First-principles data

## monoclinic As2Se3 (space group P21/c), Hf on As's site, on the 4e site with 3 Se neighbours at a mean 2.42 Å
DD-RSH-CAM results
nearest-neighbour Hf–Se distance, charge state -2: 2.51 Å
off-centre displacement of the Hf atom at charge -2: 0.84 Å
nearest-neighbour Hf–Se distance, charge state -3: 2.49 Å
off-centre displacement of the Hf atom at charge -3: 0.84 Å

## Hf_Mo+V_Se defect complex in free-standing 2H-MoSe$_{2}$ single layer
HSE06 results
remark: such sites, shapes and spins missed their lab check
nearest-neighbour Hf–Se distance in charge state +1: 2.58 Å
Bader (QTAIM) charge of the Hf atom, q = +1: 1.84 e
nearest-neighbour Hf–Se distance in charge state 0: 2.57 Å
Bader (QTAIM) charge of the Hf atom, q = 0: 1.82 e
total spin moment, charge state -1: 1 μB
nearest-neighbour Hf–Se distance in charge state -1: 2.58 Å